{"formula": "α-quartz SiO2", "sg": "P3221", "case": "C_Si-V_O, charge +1, spin 1/2, about C1 symmetry, nucleus: O with 2 Si at 1.61 to 1.62 Å, 1.62 Å from the atom with the most spin", "xc": "HSE06 hybrid DFT", "remark": "this charge is never the stable one", "isotropic ¹⁷O hyperfine coupling a [MHz]": -49.5, "axial ¹⁷O hyperfine coupling b (A∥ = a + 2b) [MHz]": -12.9, "quadrupole coupling eQVzz/h of ¹⁷O [MHz]": -5.20, "field-gradient asymmetry η": 0.39, "net spin on the atom (in its Voronoi cell) [electrons]": 0.077, "net s spin on the atom (in its PAW sphere) [electrons]": 0.006}
{"formula": "interstitial Cl in the subsurface of Al-terminated Al3Ta(110)", "case": "1.4 Cl nm⁻², minimum-energy site for 2.15 Å ≤ depth ≤ 5 Å", "xc": "rev-vdW-DF2", "remark": "metastable, as a structure with a displaced host atom lies over 1 eV lower", "largest displacement of a host atom [Å]": 0.79, "strain energy of the host lattice [eV]": 3.30}
{"formula": "gaseous Ag(dmae)", "case": "name: (2-dimethylaminoethoxo)silver", "xc": "ωB97X-D3(BJ)", "zero-point energy [eV]": 3.925}
{"formula": "amorphous In-Ga mixed oxide with a molar In-to-Ga ratio of 1:2", "case": "Ga atom (bonded to 4 O; 3.28 Å from the defect) at an O vacancy holding one H (charge +1; as H on metal; the missing O was bonded to 4 In; nearest metals In at 2.1 Å, In at 2.2 Å, In at 2.3 Å, Ga at 3.3 Å and In at 3.6 Å)", "xc": "r2SCAN meta-GGA", "remark": "such values missed their lab check; a learned potential made the glass", "quadrupole coupling C_Q of ⁷¹Ga [MHz]": 4.5, "field-gradient asymmetry η": 0.44}
{"formula": "gaseous GeF4", "case": "name: germanium tetrafluoride", "xc": "PBE0-D3(BJ)//ωB97X-D3(BJ)", "remark": "not checked against measurements", "adiabatic ionization energy [eV]": 14.52, "vertical electron affinity [eV]": 0.32, "adiabatic electron affinity [eV]": 1.50, "anion vertical detachment energy [eV]": 3.68}
{"formula": "Hf0.5Zr0.5O2:Mg (3.12 cat%) in the monoclinic P21/c phase with compensating V_O on 1.56% of sites", "case": "epitaxial constraint: polar phase (111), biaxial strain +2%, orientation of lowest energy for this phase, 1 SQS, Zr16Hf15MgO63", "xc": "r2SCAN+rVV10", "effective coordination number of O": 3.4, "mean bond length of O [Å]": 2.127}
{"formula": "HNMe2 adsorbed on bare monoclinic HfO2(-111)", "case": "associative (non-dissociative) adsorption at 0.76 nm⁻²", "xc": "HSE06-D3//r2SCAN+rVV10", "adsorption energy (negative if bound) [eV]": -1.67}
{"formula": "a 2-atom Ru cluster on bare β-Si3N4(0001)", "case": "lowest form found, unreacted with the surface", "xc": "rev-vdW-DF2", "remark": "the same calculation in r2SCAN+rVV10 missed its lab check; the surface is metastable, as it has a lower form", "binding energy per atom against isolated adatoms (positive if bound) [eV]": 0.30, "energy to detach one atom as an isolated adatom [eV]": 0.60, "energy per atom relative to the bulk metal [eV]": 1.29, "binding energy per atom against free atoms (positive if bound) [eV]": 5.87}
{"formula": "pseudomorphic Pt/W(100)", "case": "3 atomic layers thick", "xc": "r2SCAN+rVV10", "remark": "the slab's magnetism may be an artefact", "work function [eV]": 5.72, "shortest distance from the first layer to substrate W [Å]": 2.61, "Bader charge per atom of the first layer [e]": -0.64, "magnitude of the top layer's Hirshfeld spin moment per atom [μB]": 0.02, "top layer's d-band centre relative to the Fermi level [eV]": -1.96}
{"formula": "Ge", "sg": "Fd-3m", "case": "Si_Ge at the ESF on the (111) plane, defect charge 0, its bulk site taken as zero", "xc": "HSE06 on r2SCAN geometries (VASP)", "remark": "not checked against measurements", "site energy (1.2 Å from the fault's middle, in cubic stacking) [eV]": -0.008, "site energy (2.0 Å from the fault's middle, in hexagonal stacking) [eV]": 0.010}
{"formula": "Al7 N8 Sc1", "sg": "Cm", "case": "Ru_Al center, ordered alloy, Wyckoff position 2a, coordinated by 4 N at an average distance of 1.91 Å", "xc": "DD-RSH-CAM", "remark": "less sure for a partly filled d or f shell", "transition level above valence band (-1/-2) [eV]": 4.60, "transition level below conduction band (-1/-2) [eV]": 1.42}
{"formula": "gaseous Ta(SiH3)F4", "case": "name: tetrafluoro(silyl)tantalum", "xc": "ωB97M-V without VV10//ωB97X-D3(BJ)", "dipole moment [D]": 0.52}